Calculated properties

Compound & Symmetry & System & Theory & Remark & Result \\
\hline
P21/c monoclinic Hf$_{0.5}$Zr$_{0.5}$O$_2$ with cation-site Nb (12.5%) and anion-site N (6.25%) & - & no applied stress, one SQS realization with cell contents Hf$_{14}$Zr$_{14}$Nb$_4$O$_{60}$N$_4$ & r2SCAN+rVV10 & - & monoclinic angle 99.3 °; volume/cation 34.37 Å^3 \\
hcp Ru (21$\bar{3}$1) twin boundary, Ta segregant & - & replacing ruthenium 1.6 Å from the grain-boundary plane, one solute atom for every 0.93 nm² & DFT-r2SCAN & this method missed its lab check & segregation energy from substitutional solution in bulk ruthenium (negative when the solute is bound) -0.49 eV \\
cleavage of the Si–N bond of the silicon nitride cluster model SiH(OH)$_2$-NHSiH$_3$ by H$_3$PO$_4$ in aqueous solution & - & 1 M etchant, 3 more waters treated explicitly, associative channel, distinct from the lowest-lying path found & r2SCAN-D4/SMD//B3LYP-D4 & this method missed its lab check; ωB97M-V's Si-N barriers are far below those from measured etch rates & Gibbs free energy of activation ΔG‡ at 25 °C for the greatest climb from the reactants or any previously reached minimum 41.1 kJ mol⁻¹ \\
hydrogenated amorphous silicon nitride (SiN:H) with 20% H (modelled as Si44N62H26) & - & one NH3 molecule, at one cell's bottleneck, in a ring of 6 Si and 6 N atoms, centred 0.63 Å from the nearest atom of the undisturbed glass, closest contact H to N 1.76 Å & transition-state theory on r2SCAN+rVV10 & not checked against measurements; the glass is a bond-switching model; may hold only below about 10^0 Pa; for the intact gas, which may also react with the glass; uncertain by an order of magnitude or more; a real film may be far more permeable & log10 permeability coefficient (mol m⁻¹ s⁻¹ Pa⁻¹) for that cell at 25 °C, dilute gas -45.0 \\
the reactant complex of the gas-phase ligand exchange WO2Cl2 + BH3 → WH(O)2Cl + BH2Cl & - & singlet & ωB97X-D3(BJ) & - & B-Cl internuclear distance for the bond formed in going from reactants to products 3.68 Å; Mayer bond index of the B-Cl bond that the reaction creates 0.00 \\
CH$_3$CHCH$_2$ adsorbed on the Mo/N-terminated (001) surface of β-Mo$_2$N & - & - & detailed balance with unit sticking on rev-vdW-DF2 & this method missed its lab check on binding energies & log₁₀ of the desorption rate coefficient in s⁻¹ at 200 °C 1.8; log₁₀ of the desorption rate coefficient in s⁻¹ at 300 °C 4.7; log₁₀ of the desorption rate coefficient in s⁻¹ at 400 °C 6.6 \\
gas-phase ion-pair dissociation e⁻ + CHF=CH → CHFC⁺ + H⁻ + e⁻ & - & parent molecule: 2-fluorovinyl radical & B2GP-PLYP-D3(BJ)//ωB97X-D3(BJ) & not checked against measurements & thermochemical threshold at 0 K 14.57 eV \\
gaseous TaEt⁻ & - & quartet, anion of: ethyltantalum & ωB97X-D3(BJ) & - & Ta–C distance (center to ligand) 2.193 Å \\
ZnO (P63mc) with F on 1.39% of the O sites (5.9×10²⁰ cm⁻³) & - & periodic array of neutral dopants, at the undoped r2SCAN lattice, no spin-orbit coupling & TASK on r2SCAN geometries & the same calculation in HSE06 missed its lab check & conductivity effective mass along c (pristine host, rigid-band model, same electron density) 0.386 m₀; optical effective mass normal to c of the undoped host at the same electron density in the rigid-band approximation 0.404 m₀ \\
gaseous ReI & - & name: rhenium monoiodide & binary-encounter-Bethe (BEB) theory on Hartree-Fock orbitals with an ωB97M-V threshold & not checked against measurements; Hartree-Fock's electronic state may differ from DFT's; a ground state's spin is unsure & maximum total electron-impact ionization cross section 11.0 Å²; electron energy at the peak of the ionisation cross section 54 eV \\
electron-impact ion-pair formation from gas-phase CrF$_4$ giving CrF$_3$⁺ and F⁻ & - & - & B2GP-PLYP-D3(BJ)//ωB97X-D3(BJ) & not checked against measurements & thermochemical threshold at 0 K 11.76 eV \\
amorphous InGaZnO$_4$ & - & Zn atom (bonded to 4 O at 1.93 to 2.03 Å) (the lower in coupling of 2 such), quenched structure 8, no defects & LAK on r2SCAN geometries & such values missed their lab check; a learned potential made the glass & ⁶⁷Zn quadrupolar coupling constant C_Q -14.4 MHz \\
amorphous HfO2 with 6.7 OH per nm² & - & reaction O-H* + SiMe3Cl → O-SiMe3* + HCl (SiMe3Cl = chlorotrimethylsilane), 1.19 nm² cell & r2SCAN+rVV10 & not checked against measurements; one patch of a glass that a learned potential made & ΔE$_{rxn}$ (separated reactants → separated products) -0.19 eV \\
α-cristobalite SiO$_2$(101) surface with a single-silanol density of 4.9 nm⁻² & - & reaction O-GaMe2* + H2O → O-GaMe(OH)* + CH4 (co-reactant's ligand exchange; following O-H* + GaMe3 → O-GaMe2* + CH4; the grafted Ga is bonded to one O and one OH of the surface), slab model with a 1.63 nm² lateral cell & r2SCAN+rVV10 & - & d_Ga-O (new bond, final state) 1.79 Å; d_H-O (new bond, final state) 0.99 Å \\
cubic WN & Pm$\bar{3}$m, #221 & solute Si atoms, chemical potentials bounded by the elemental phases or spontaneous vacancy formation, competing compounds not considered & DFT-r2SCAN & not checked against measurements; this route is in doubt & W-rich equilibrium activation enthalpy of interstitial diffusion, with its most stable site as the zero of energy 7.11 eV; N-rich equilibrium activation enthalpy of interstitial diffusion, with its most stable site as the zero of energy 7.11 eV \\
SiH$_2$I(ads) → SiHI(ads) + H(ads) on the Cu(111) surface & - & - & rev-vdW-DF2 & this method missed its lab check & barrier height from the adsorbed reactant to the transition state 0.70 eV \\
gaseous [GaEt]2 & - & - & PBE0-D3(BJ) & - & electric dipole moment 0.01 D; HOMO energy, E$_{HOMO}$ -4.91 eV; calculated HOMO-LUMO energy gap 2.66 eV; vibrational zero-point energy 336.0 kJ mol⁻¹; standard molar entropy at 298 K 442 J/(mol K); strongest IR band position (harmonic) 3024 cm⁻¹ \\
2×1-reconstructed clean Ge(001) & - & reaction Se (adatom) + Ge (top layer) → Se (top layer) + Ge (adatom) (incorporation of an adatom), slab model with a 2.56 nm² lateral cell & r2SCAN+rVV10 & not checked against measurements & E$_{incorp}$ (negative if energetically favourable) 0.00 eV \\
3C-SiC & - & Sr$_{\mathrm{C}}$ center & r2SCAN with HSE06 band edges & not converged with the cell's size & trap level E$_t$ − E$_v$ (+2/+1) 1.56 eV; trap depth E$_c$ − E$_t$ (+2/+1) 0.66 eV \\
gaseous BClBr & - & name: bromochloroboron & r2SCAN-D4//ωB97X-D3(BJ) & not checked against measurements & vertical IP 8.71 eV; VEA 0.52 eV; EA_adiab 1.25 eV; anion vertical detachment energy 2.08 eV \\
the gas-phase dissociation InMeF(dmp) → InF(dmp) + CH3 & - & dmp: 3-dimethylaminopropyl & B2GP-PLYP-D3(BJ)//ωB97X-D3(BJ) & not checked against measurements & bond dissociation energy at 0 K 2.71 eV \\
gaseous Mo(NCMe) & - & name: (acetonitrile)molybdenum & ωB97X-D3(BJ) & - & R_Mo–N 2.003 Å \\
self-trapped hole center in the peroxide configuration (q = +2) in amorphous In-Ga-Zn oxide (3:2:1 cation ratio) & - & on atoms within a few Å of an O site at the top of the valence band, originally bonded to Zn at 1.90 Å, Ga at 1.90 Å, Zn at 1.97 Å, In at 2.18 Å & DFT-HSE06 & a learned potential made the glass; not checked against measurements, and a related check on crystals missed; a single hole may be bound too weakly; one site in one model; includes a lasting rearrangement of the glass & effective U of the defect -0.31 eV \\
LuSi & Cmcm & C on Si's site & r2SCAN + defect scattering theory & not checked against measurements; another form has nearly the same energy & orientationally averaged specific residual resistivity (dilute limit) 21.1 μΩ cm per at.%; dilute-limit defect resistivity per at.% for current along a 33.6 μΩ cm per at.%; b-axis residual resistivity per atomic percent in the dilute limit 23.2 μΩ cm per at.%; specific residual resistivity along the c axis (dilute limit) 6.54 μΩ cm per at.% \\
Si-H bond cleavage in SiH$_2$(GeH$_3$)-H (SiGe cluster model) by aqueous OH⁻ & - & 1 M etchant, 3 more waters treated explicitly, associative channel, distinct from the lowest-lying path found & r2SCAN-D4/SMD//B3LYP-D4 & this method missed its lab check & Gibbs free energy of activation ΔG‡ at 25 °C for the greatest climb from the reactants or any previously reached minimum 69.7 kJ mol⁻¹ \\
CHCHC(O)CHCHC(ads) → CCHCHC(O)CHC(ads) + H(ads) on the Mo(110) surface & - & - & r2SCAN+rVV10//rev-vdW-DF2 & the same calculation in rev-vdW-DF2 missed its lab check & barrier height from the adsorbed reactant to the transition state 0.76 eV \\
otherwise H-covered silicon(001)-2×1, strained by −1.5% in-plane & - & reaction Cl* + H* → HCl(g) (recombinative desorption; both atoms leave one Si atom) with both atoms from the first of two neighbouring top atoms that aren't dimerised (SiH-Cl and SiH-H), slab model with a 2.29 nm² lateral cell & transition-state theory on rev-vdW-DF2//r2SCAN+rVV10 & r2SCAN+rVV10 missed its lab check on barriers & lg(k/s⁻¹) at 400 °C -3.4; lg(k/s⁻¹) at 600 °C 0.6; lg(k/s⁻¹) at 800 °C 3.1; lg(k/s⁻¹) at 1000 °C 4.8 \\
a-ZrO$_2$ & - & reaction Zr-O + H2O → Zr-OH + H-O of one molecule with one Zr-O bond, at a typical 2.02 Å bond making Zr–O–Zr angles of 107° and 145°, target Zr bonded to 7 O, leaving O to 3 Zr & transition-state theory on r2SCAN+rVV10 & not checked against measurements; a learned potential made the glass; other bonds change too; may be several orders of magnitude too high; the search is unsure in glasses with a metal; rough, as the saddle's unstable mode wasn't resolved; the attacked bond doesn't fully break; no tunnelling or back reaction & log10 of the number of reactions per bond per second at 25 °C when equilibrated with the gas at 1 bar -18.8 \\
bare W(110) versus amorphous Si3N4 with 4.3 NH2 and 4.3 NH per nm² & - & initial uptake of tetraisopropoxohafnium after the inhibitor bis(dimethylamino)dimethylsilane (100 Pa; a layer with a one-molecule gap in each cell wherever it stays), precursor at 10 Pa & transition-state theory on rev-vdW-DF2//r2SCAN+rVV10 (no better than guessing on published processes) & this method missed its lab check on sticking probabilities; first steps on ideal surfaces, not a film's selectivity; one patch of a glass that a learned potential made; the limits are for a further step that takes 1 s or no time; the slab has a lower form; this approach missed its lab check on selectivity; uptake on W(110) may be too high & lower bound on the orders of magnitude by which uptake is faster on W(110) than on Si$_3$N$_4$ at 350 °C -2.2; upper estimate of log10 of the uptake rate on W(110) relative to Si$_3$N$_4$ at 350 °C 2.9 \\
α-PbO2-type TiO2 with 1 Mg for Ti and 2 F for O in 16 formula units & - & lowest arrangement found, stress-free & r2SCAN+rVV10 & this method missed its lab check; these methods wrongly put other TiO2 phases below rutile; the α-PbO2-type cell's phonons weren't tested & total-energy difference (this phase minus rutile) -17.8 meV per formula unit \\
the reaction AlCl4* → AlCl3* + Cl* on Al/Ni-terminated NiAl(110) & - & - & optB88-vdW//rev-vdW-DF2 & the same calculation in rev-vdW-DF2 missed its lab check & barrier height from the adsorbed reactant to the transition state 0.84 eV \\
amorphous In-Ga-Zn-O (In:Ga:Zn = 1:1:2) & - & O atom (bonded to 1 In, 1 Ga and 1 Zn; 3.32 Å from the defect) at interstitial H (charge +1; as a hydroxyl; nearest metals Zn at 2.5 Å, Zn at 2.6 Å, In at 2.8 Å, Zn at 2.8 Å and Zn at 2.9 Å) & DFT-r2SCAN & not checked against measurements; a learned potential made the glass; without the cell's charged background, about 0.2 eV higher per unit of positive charge; with the core hole its sign may differ & initial-state contribution to the O 1s binding energy shift from the average over O atoms in the defect-free film -0.11 eV; defect-induced initial-state shift in the O 1s binding energy of the same atom 0.05 eV \\